DFT results

Crystal & Symmetry & Functional & Result \\
\hline
monoclinic In₃Al₃As₄Bi₂ & Cm, no. 8 & r²SCAN & cell volume per atom 28.5 A^3/atom \\
cubic Zr₄Co₇Ge₆ & Im-3m, no. 229 & r²SCAN & lattice parameter along the a axis 7.825 angstrom; mass density 8.410 g/cm^3; mean nearest-neighbour distance 2.500 angstrom \\